Calculated properties

With LAK on r2SCAN geometries, we obtain for an O atom (bonded to 4 Zn at 1.87 to 2.40 Å) in amorphous In-Zn mixed oxide with a molar In-to-Zn ratio of 1:3 (defect-free, quenched sample 4) (remark: such values missed their lab check; a learned potential made the glass; the sign means little, as η is near 1) a ¹⁷O quadrupolar coupling constant C_Q of -2.51 MHz. With r2SCAN, we obtain for an O atom (bonded to 1 Ga and 3 Zn; 3.85 Å from the defect) at an O vacancy (charge 0; the missing O was bonded to 1 In, 1 Ga and 2 Zn; nearest metals Ga at 1.7 Å, In at 1.8 Å, Zn at 1.9 Å, Zn at 2.8 Å and Zn at 2.9 Å) in amorphous In-Ga-Zn oxide (In:Ga:Zn = 5:1:6) (remark: such values missed their lab check; a learned potential made the glass) a ¹⁷O quadrupolar coupling constant C_Q of 4.26 MHz and a quadrupole asymmetry parameter η of 0.46. Calculations on an O atom (bonded to 1 In, 1 Ga and 1 Zn; 3.52 Å from the defect) at an O vacancy holding two H (charge 0; as two H on metals; the missing O was bonded to 2 In, 1 Ga and 1 Zn; nearest metals Zn at 2.0 Å, Ga at 2.4 Å, In at 2.5 Å, In at 2.5 Å and Ga at 3.3 Å) in amorphous InGaZnO₄ with a low mass density of 4.75 g cm⁻³ with r2SCAN (remark: such values missed their lab check; a learned potential made the glass) yield a ¹⁷O quadrupolar coupling constant C_Q of 4.51 MHz and a quadrupole asymmetry parameter η of 0.58. Calculations on an O atom (bonded to 4 In; 3.40 Å from the defect) at an O vacancy (charge 0; the missing O was bonded to 3 In; nearest metals In at 1.8 Å, In at 1.8 Å, In at 2.1 Å, Ga at 3.6 Å and Zn at 3.7 Å) in amorphous In-Ga-Zn-O (In:Ga:Zn = 3:1:2) with LAK on r2SCAN geometries (remark: such values missed their lab check; a learned potential made the glass) yield a ¹⁷O quadrupolar coupling constant C_Q of 3.21 MHz.